1. o-hafnia in Pca21, Hf-site Sr paired with Hf-site Ta, charge -2, spin 1/2, about C1 symmetry: DD-PBE0 on HSE06 geometries (remark: the electron may be partly the host's own) total net spin on hafnium atoms 0.06 electrons, total net spin on oxygen atoms 0.23 electrons, total net spin on strontium atoms 0.00 electrons, total net spin on tantalum atoms 0.70 electrons